Calculations on hexagonal CaO3Pd (No. 194) with HSE06 yield an electron effective mass of 0.87 m₀.
With r2SCAN, we obtain for monoclinic Ge5SeSnTe5 (No. 8) (remark: doubtful) an electron effective mass of 0.18 m₀.
Calculations on thortveitite-type zinc pyrovanadate (-4.5% equibiaxial strain in (001)) with LDA (VWN) yield an electron effective mass of 1.20 m₀.
With SCAN, we obtain for tetragonal KLaO6Sn2 (No. 123) an electron effective mass of 0.23 m₀.
With r2SCAN, we obtain for scheelite zirconium orthogermanate an electron effective mass of 1.00 m₀.
With r2SCAN, we obtain for monoclinic FO2RbSe (No. 11) (+1.6% equibiaxial strain in (001)) an electron effective mass of 1.32 m₀.
Calculations on monoclinic AgLiPb2S3 (No. 8) (constrained to the NaLiPb2S3 lattice) with HSE06 yield an electron effective mass of 0.38 m₀.
With SCAN+rVV10, we obtain for orthorhombic CsNa2P (No. 59) an electron effective mass of 0.17 m₀.
With r2SCAN, we obtain for Ba2N6BrF (Pm) an electron effective mass of 0.94 m₀.
With HSE06+D3, we obtain for C10H6Te2 (P-1) (-3.6% biaxial strain in the (001) plane) an electron effective mass of 1.52 m₀.
Calculations on tetragonal O10Sn3Sr4 (No. 139) (+0.8% equibiaxial strain in (100)) with r2SCAN+rVV10 yield an electron effective mass of 0.31 m₀.
With r2SCAN, we obtain for monoclinic Cl3CsIIn2Tl (No. 8) an electron effective mass of 0.84 m₀.
Calculations on triclinic Mg2O3Te2Zn3 (No. 1) with PBEsol yield an electron effective mass of 0.13 m₀.
Experiment gives SiO2 (amorphous) an electron mass of 0.5 m_e (film, tunnelling effective mass, thermally grown thin oxide, Fowler-Nordheim tunnelling). Calculations on coesite (silicon dioxide) (under uniaxial strain of -2.4% in the [001] direction) with r2SCAN yield an electron effective mass of 0.47 m₀.
Calculations on scheelite-type calcium molybdenum oxide (No. 88) (sheared by +2.25% between the [110] and [001] axes) with r2SCAN yield an electron effective mass of 2.73 m₀.
Calculations on rhombohedral AgCl3Mg (No. 148) with MGGAC yield an electron effective mass of 0.41 m₀.